DFT results

Mg3CdTe4 (space group P-43m), interstitial Co, an ordered alloy; HSE06; distance from the Co atom to its nearest neighbour, Te (charge +2) 2.69 Å; distance from the Co atom to its nearest neighbour, Te (charge +1) 2.71 Å; distance from the Co atom to its nearest neighbour, Cd (charge -1) 2.62 Å